| compound | space group | method | remark | result |
|---|---|---|---|---|
| CaBi<sub>2</sub>SnO<sub>6</sub> | R3 | r2SCAN | without LO-TO splitting | maximum zone-center phonon frequency (no LO-TO splitting) 622 cm⁻¹ |
| MoRu | P2<sub>1</sub>/m | PBEsol | - | E<sub>f</sub> 0.15 eV/atom |